Task: estimate the PBEsol result for SrMgS2O8 (P-3m1).
Answer: shear modulus (Hill average) 36.73 GPa, Young's modulus (Hill average) 94.00 GPa, elastic constant C11 147.3 GPa, elastic constant C12 67.04 GPa and elastic constant C13 36.89 GPa

Task: estimate the PET-MAD-S 1.6 (machine-learned potential) result for C3TaTi5 (R3).
Answer: shear modulus (Hill average) 44.98 GPa, Young's modulus (Hill average) 123.2 GPa, elastic constant C11 331.2 GPa, elastic constant C12 76.66 GPa, elastic constant C13 64.43 GPa and elastic constant C33 340.8 GPa

Task: estimate the PET-OMat-S (machine-learned potential) result for AuMg2Ni (Fm-3m).
Answer: shear modulus (Hill average) 24.98 GPa, Young's modulus (Hill average) 68.36 GPa, elastic constant C11 93.64 GPa, elastic constant C12 82.67 GPa, elastic constant C44 59.55 GPa and Poisson's ratio (Hill average) 0.368

Task: estimate the MACE-MPA-0 (machine-learned potential) result for As4Ge2MgZn (I-4).
Answer: shear modulus (Hill average) 21.73 GPa, Young's modulus (Hill average) 57.99 GPa, elastic constant C11 77.25 GPa, elastic constant C12 51.75 GPa, elastic constant C13 49.19 GPa and elastic constant C33 71.46 GPa